Computed values

- (0001) surface of osmium strained by +2% and held at 25 °C under a pressure of 1000 Pa: RPBE lowest second-layer exchange energy 0.00 eV, activation energy for O + H 1.67 eV, energy barrier for the OH + H reaction 0.86 eV